Computed values

Within r2SCAN+rVV10, Ag3VO4 (I-42m) is found to have a net magnetic moment of 0.00 μB/atom.
Within DFT-r2SCAN, orthorhombic La5NiSn2 (Fmmm) is found to have a density of 6.54 g/cm³, a cohesive energy of 4.45 eV/atom and a states at Fermi level of 0.699 per eV per atom.